[r2SCAN+rVV10 shifted to the HSE06 gap] UGeI6 (space group C2/m): calculated blueshift of the absorption onset from the bandgap = 0.23 eV, photon energy at which the direct absorption coefficient reaches 10 μm⁻¹ = 3.36 eV, coefficient of direct absorption for 589 nm light = 0.00 per μm, ideal solar cell efficiency for a 0.5 μm thick absorber with direct absorption only = 10.9 %
[r2SCAN shifted to the HSE06 gap] Na2CeMnSe4 (space group P2/m): calculated blueshift of the absorption onset from the bandgap = 0.21 eV, photon energy at which the direct absorption coefficient reaches 10 μm⁻¹ = 1.69 eV, coefficient of direct absorption for 589 nm light = 14 per μm, ideal solar cell efficiency for a 0.5 μm thick absorber with direct absorption only = 28.4 %
[r2SCAN+rVV10 shifted to the HSE06 gap] Li2PdI6 (space group P-31m): calculated blueshift of the absorption onset from the bandgap = 0.15 eV, photon energy at which the direct absorption coefficient reaches 10 μm⁻¹ = 1.39 eV, coefficient of direct absorption for 589 nm light = 43 per μm, ideal solar cell efficiency for a 0.5 μm thick absorber with direct absorption only = 28.9 %
[r2SCAN shifted to the HSE06 gap] Li2CaMg2Si2 (space group R-3m): calculated blueshift of the absorption onset from the bandgap = 1.48 eV, photon energy at which the direct absorption coefficient reaches 10 μm⁻¹ = 1.87 eV, coefficient of direct absorption for 589 nm light = 24 per μm, ideal solar cell efficiency for a 0.5 μm thick absorber with direct absorption only = 0.1 %
[r2SCAN shifted to the HSE06 gap] Ac2PH2Cl (space group P-3m1): calculated blueshift of the absorption onset from the bandgap = 0.39 eV, photon energy at which the direct absorption coefficient reaches 10 μm⁻¹ = 3.07 eV, coefficient of direct absorption for 589 nm light = 0.00 per μm, ideal solar cell efficiency for a 0.5 μm thick absorber with direct absorption only = 11.0 %
[r2SCAN+U shifted to the HSE06 gap] LiIn2TiCl6 (space group P-1): calculated blueshift of the absorption onset from the bandgap = 0.82 eV, photon energy at which the direct absorption coefficient reaches 10 μm⁻¹ = 4.69 eV, coefficient of direct absorption for 589 nm light = 0.00 per μm, ideal solar cell efficiency for a 0.5 μm thick absorber with direct absorption only = 2.7 %
[r2SCAN shifted to the HSE06 gap] Cu2InGaS4 (space group I-4): calculated blueshift of the absorption onset from the bandgap = 0.05 eV, photon energy at which the direct absorption coefficient reaches 10 μm⁻¹ = 2.88 eV, coefficient of direct absorption for 589 nm light = 4.9 per μm, ideal solar cell efficiency for a 0.5 μm thick absorber with direct absorption only = 27.6 %
[r2SCAN shifted to the HSE06 gap] Na2TlHgF8 (space group P-1): calculated blueshift of the absorption onset from the bandgap = 0.02 eV, photon energy at which the direct absorption coefficient reaches 10 μm⁻¹ = 2.28 eV, coefficient of direct absorption for 589 nm light = 0.00 per μm, ideal solar cell efficiency for a 0.5 μm thick absorber with direct absorption only = 8.8 %